[GGA-PBEsol] PdV₅ [C2/m]: bulk elastic modulus = 209 GPa